Task: estimate the DFT (PBEsol) result for GeSc₂SeTeS₂ (Imm2).
Answer: calculated band gap 0.25 eV

Q: What does r2SCAN meta-GGA give for a thin (001)-oriented layer of Ag<sub>2</sub>CuAl<sub>2</sub> (~9 Å thick ({110} of the parent tetragonal lattice))?
A: The N(E) within ~0.2 eV of E<sub>F</sub> is 0.286 states/eV per atom.

Task: estimate the AM05 result for orthorhombic Ti<sub>4</sub>CN<sub>3</sub> (Cmmm).
Answer: N(E) within ~0.4 eV of E<sub>F</sub> 0.366 states/eV per atom

Task: estimate the vdW-DF result for rhombohedral TaV<sub>2</sub>MoO<sub>6</sub> (R3) (remark: doubtful).
Answer: net magnetic moment μ 0.30 μB/atom

Task: estimate the DFT (PBEsol) result for tetragonal Co<sub>2</sub>NiSi<sub>6</sub> (I4/mmm).
Answer: N(E) within ~0.2 eV of E<sub>F</sub> 0.254 states/eV per atom

Q: What does DFT (PBEsol) give for InGaS3 (R3c)?
A: The volume is 19.9 Å³ per atom.

Task: estimate the r2SCAN+D3(BJ) result for a 2D slab of orthorhombic silver difluoride (1L).
Answer: N(E) within ~0.2 eV of E<sub>F</sub> 0.788 states/eV per atom

Task: estimate the DFT (PBEsol) result for the (010) orthorhombic AuCuSb surface (Pmm2) (thickness t = 10.5 Å).
Answer: γ<sub>surf</sub> 0.77 J m⁻²

Q: What does r2SCAN+D4 give for the (0001) β-silicon nitride surface (thickness t = 5.8 Å)?
A: The γ<sub>surf</sub> is 3.11 J m⁻².
As measured, Si3N4 (phase not stated) has a mean surface energy of 1.8 J/m² (powder, clean, not oxidised).

Q: What does DFT (PBE) give for the (110) zinc-blende tin carbide surface (F-43m) (slab thickness 5.3 Å, H-passivated)?
A: The E<sub>vac</sub> − E<sub>VBM</sub> is 4.62 eV.

Q: What does PBE+D3(BJ) give for monoclinic zirconium tetraiodide (ZrI<sub>4</sub>) (P2/c)?
A: The formation enthalpy is -1.25 eV atom⁻¹.
In experiments on ZrI4 (phase not stated), the formation enthalpy is -481.6 kJ/mol, or -0.9983 eV/atom (298 K).

Task: estimate the DFT (PBE) result for orthorhombic Ag<sub>3</sub>Cu<sub>3</sub>Sn<sub>2</sub> (Pmm2).
Answer: N(E) within ~0.4 eV of E<sub>F</sub> 0.267 states/eV per atom

Task: estimate the DFT (PBE) result for Na2ZnTaO4 (P-6m2).
Answer: N(E) within ~0.4 eV of E<sub>F</sub> 0.129 states/eV per atom

Task: estimate the RPBE result for the (010) surface of ZrTiSi2 (Pmc21) (5.2 Å film).
Answer: N(E) within ~0.2 eV of E<sub>F</sub> 1.199 states/eV per atom

Q: What does HSE06@PBE give for a 2D slab of trigonal MoSSe (P-3m1) (1L)?
A: The calculated lowest direct band-gap energy E<sub>dir</sub> is 2.321 eV.

Q: What does DFT-LDA give for a sheet of TiVSe2Te2 (Pm) (1 layer)?
A: The net magnetic moment μ is 0.18 μB/atom.

Q: What does DFT (PBE) give for the (100) surface of TiW2 (Fmmm) (9.5 Å film)?
A: The γ<sub>surf</sub> is 3.08 J m⁻².

Task: estimate the mBJ result for Se<sub>N</sub> (site 4 of 4) in monoclinic ScInN<sub>2</sub> (P2/m) (16.7% Se doping).
Answer: calculated width of the largest electronic gap close to E<sub>F</sub> 0.952 eV and calculated occupied-unoccupied gap 0.000 eV

Q: What does DFT (PBE) give for the (110) facet of white tin (tin) (thickness t = 10.3 Å) (remark: doubtful: it includes the strain energy of another functional's geometry)?
A: The γ<sub>surf</sub> is 0.46 J m⁻².
In the lab, Sn (I41/amd) shows a mean surface energy of 0.685 J/m² (solid-vapour, at the melting point).

Q: What does DFT (PBEsol) give for neutral H<sub>i</sub> in 4H-zinc sulphide (P6<sub>3</sub>mc) (32 atoms/cell) (remark: doubtful: the moment doesn't fit the electron count, so bands are partly filled on this k-mesh)?
A: The total spin magnetic moment of the cell is 0.889 μB and the largest atomic spin magnetic moment is 0.183 μB.

Q: What does PW91 give for the (010) orthorhombic CoPtSi<sub>2</sub> surface (Pmc2<sub>1</sub>) (thickness t = 5.9 Å)?
A: The N(E) within ~0.2 eV of E<sub>F</sub> is 0.472 states/eV per atom.

Q: What does DFT (PBEsol) give for the (0001) facet of rhombohedral scandia (Sc<sub>2</sub>O<sub>3</sub>) (R-3c) (thickness t = 7.2 Å)?
A: The calculated band gap is 4.77 eV.
When bulk Sc2O3 (cubic, Ia-3) is measured, the band gap is 6.0 eV.

Q: What does rev-vdW-DF2 give for monoclinic HfSnS<sub>3</sub>Se (Cm) (remark: doubtful)?
A: The N(E) within ~0.2 eV of E<sub>F</sub> is 0.150 states/eV per atom.

Q: What does HSE06@PBE give for the (100) orthorhombic InGaAlAs<sub>3</sub> surface (Imm2) (thickness t = 8.2 Å)?
A: The calculated lowest direct band-gap energy E<sub>dir</sub> is 1.773 eV.

Task: estimate the PET-MAD-S 1.6 (machine-learned potential) result for IrPtCu2Al8 (P422).
Answer: VRH shear modulus G 29.55 GPa, isotropic Young's modulus in the Voigt–Reuss–Hill (VRH) scheme 82.14 GPa, highest phonon frequency at q = 0 for the cell used in the calculation 342.1 cm-1 and alloy formation enthalpy from the I422 parent compounds PtCuAl<sub>4</sub> and IrCuAl<sub>4</sub> 0.244 meV/atom

Task: estimate the DFT (PBE) result for the (11-20) trigonal Si<sub>2</sub>CGe surface (P3m1) (thickness t = 6.9 Å).
Answer: average nearest-neighbor distance 2.000 Å, film thickness (nucleus to nucleus) 6.826 Å and shortest interatomic distance d<sub>min</sub> 1.827 Å

Task: estimate the HSE06 hybrid DFT result for the (010) beta-NaFeO2-type magnesium silicon nitride surface (thickness t = 6.5 Å).
Answer: electron affinity 2.39 eV

Task: estimate the PET-OMat-S+D3(BJ) (machine-learned potential) result for a 2D slab of 3R-zirconium dichloride (R3m) (3-layer stack).
Answer: cleavage energy 0.33 J m⁻²

Q: What does DFT-LDA give for a 2D slab of monoclinic gallium(II) telluride (C2/m) (1L) (remark: doubtful: it includes the strain energy of another functional's geometry)?
A: The formation enthalpy is -0.29 eV atom⁻¹.

Task: estimate the DFT-LDA result for a 2D slab of monoclinic NaLiNb<sub>2</sub>Br<sub>12</sub> (Pc) (2-layer stack) (remark: doubtful).
Answer: E<sub>vac</sub> − E<sub>VBM</sub> 6.65 eV

Task: estimate the PBEsol+SOC result for cubic KRbWCl<sub>6</sub> (F-43m).
Answer: N(E) within ~0.4 eV of E<sub>F</sub> 0.661 states/eV per atom

Q: What does rev-vdW-DF2 give for orthorhombic Co<sub>2</sub>BrCl<sub>5</sub> (Amm2)?
A: The formation enthalpy is -0.75 eV atom⁻¹.